DFT results

Within DFT-LDA, the (100) face of stannite Cu2HgGeTe4 (thickness t = 6.1 Å) (remark: doubtful: it includes the strain energy of another functional's geometry) is found to have a surface energy σ of 0.6 J m⁻².